Simulation summary

Within LDA (VWN), Sb2S2Te [R-3m] is found to have an electron band mass of 0.15 mₑ. Within r²SCAN+rVV10, Pb2GeBr6 [P-31m] is found to have an electron band mass of 0.39 mₑ. Within DFT-r2SCAN, AlYO3 (aluminum yttrium oxide) [C2/m] is found to have an electron band mass of 0.48 mₑ. Within DFT-HSE06, BeCdSe2 (beryllium cadmium selenide) [Pmn2_1] is found to have an electron band mass of 0.18 mₑ. Cs3RbMg4P4 (cesium rubidium magnesium phosphide) [I4mm] was studied in DFT-PBEsol, where its electron band mass equals 0.41 mₑ. Within DFT-PBEsol, CdMg2ZnTe4 (cadmium magnesium zinc telluride) [Pmm2] is found to have an electron band mass of 0.12 mₑ. Within DFT-PBEsol, Cs2TlH3F6 [C2/m] (remark: doubtful) is found to have an electron band mass of 1.99 mₑ. Pb6STe5 [P-3m1] was studied in DFT-PBEsol (remark: doubtful), where its electron band mass equals 0.12 mₑ. Within DFT-PBEsol, Ba2HfZrSn4O14 [C2] is found to have an electron band mass of 0.40 mₑ. Within DFT-r2SCAN, Cu2ZnSiTe2Se2 [P1] is found to have an electron band mass of 0.13 mₑ. HfZrSnS6 (hafnium zirconium tin sulfide) [R3] was studied in TASK, where its electron band mass equals 0.60 mₑ. Within DFT-PBEsol, Cs2Cu2Cd2Se3S [Cm] is found to have an electron band mass of 0.28 mₑ. Within DFT-r2SCAN, LaYO4 [Cm] is found to have an electron band mass of 1.28 mₑ. An atomically thin sheet of LaH2Cl [R-3m] (1L) was studied in r²SCAN+D4, where its electron band mass equals 1.69 mₑ. Within DFT-r2SCAN, Rb2Co2NiS4 (rubidium cobalt nickel sulfide) [Fmmm] (remark: doubtful) is found to have an electron band mass of 1.06 mₑ. Within rev-vdW-DF2, Sn3SiS4Te4 [P1] (remark: doubtful) is found to have an electron band mass of 0.58 mₑ.